When CCHCHCCHC* → CCHCHC* + CHC* on Ru(0001) is calculated with harmonic transition-state theory on r2SCAN+rVV10//rev-vdW-DF2 (remark: the same calculation in rev-vdW-DF2 missed its lab check on barriers), the log10(k1/s⁻¹), forward step, T = 200 °C is 2.2, the log10(k1/s⁻¹), forward step, T = 300 °C is 4.2, the log10(k1/s⁻¹), forward step, T = 400 °C is 5.6 and the log10 kb (s⁻¹ per site, unit coverages) at 300 °C is 2.2.